- V2N (space group P-31m), interstitial B, another low site, B next to 6 V and 2 N, 1.96 Å from the nearest ideal V site: r2SCAN+rVV10 on rescaled r2SCAN geometries (remark: not checked against measurements; the lowest interstitial has a host atom off its site, which may take a high barrier to reach) relative energy (above r2SCAN's most stable site, which has B next to 6 V and 1 N, host N displaced off the lattice sites; without zero-point energy) 0.14 eV